Calculated properties

We ran optB86b-vdW on r2SCAN geometries on a Fe substitutional on C in tantalum hemicarbide in P3̄m1 and found that its local magnetic moment on Fe is 0 μB.